compound  space group  case  theory  remark  result
Ga3BNAs3  Cm  (010) surface, 7.3 Å film  hybrid DFT (HSE06)  -  electron affinity 3.7 eV
Fe$_3$Ir  -  slab cut parallel to the (100) plane, about 8 Å thick ({0001} on the underlying hexagonal axes)  hybrid DFT (HSE06)  -  calculated band gap 0.0 eV
BaAs3  P21/c  (100) surface, 12.9 Å film  DFT (PBEsol)  -  ionization potential 3.7 eV
Bi4As2S3  P-3m1  neutral As-on-S antisite (6-fold site), 36-atom cell, from the pure elements  r2SCAN+D3(BJ)  -  formation energy 1.7 eV
Hf$_4$ZnN$_3$  P6$_3$/mmc  carbon atom occupying a nitrogen lattice site (site 2 of 2), 1 in 18  PET-MAD-S 1.6 (machine-learned potential)  -  substitution energy 1.1 eV
Ba$_2$CaPt$_7$B$_2$  C2/m  neutral interstitial platinum, 36-atom cell, from the pure elements  hybrid DFT (HSE06)  doubtful: it includes the strain energy of another functional's geometry  formation energy 3.8 eV
delafossite CuAlO$_2$  R$\bar{3}$m  -  N12  -  calculated widest gap near the Fermi level 2.118 eV; calculated gap between filled and empty levels 2.118 eV
CoPt2Ge4  C2/m  (110) surface, 9.5 Å film  rev-vdW-DF2  -  calculated band gap 0.0 eV